Calculated properties

r²SCAN+rVV10 gives a free-standing (010) film of 6 cation layers cut from antipolar orthorhombic (Pbca) HfO2 (indexed on a 10.0 × 5.2 × 5.0 Å cell, with 2 HF taken up on each face per 50 Å² cell) (remark: not checked against measurements) a spacing between cation layers 1 and 2 (counted from the surface, mean of both faces) of 2.579 Å, a spacing between cation layers 2 and 3 (counted from the surface, mean of both faces) of 2.617 Å and a spacing between cation layers 3 and 4 (counted from the surface, mean of both faces) of 2.604 Å.